Y6Al3O (Cmc21) | r2SCAN, with independent particles | imaginary part of the film's refractive index at 365 nm 2.07 | film refractive index at 365 nm 1.87